PET-OMAD-S (machine-learned potential) run on Mg2PdAu8 [C2/m] finished: B_0 = 142 GPa
HSE06 run on Cu5CoY6 [No. 71] finished: average DOS within approximately ±0.4 eV of the Fermi level = 0.551 states/eV per atom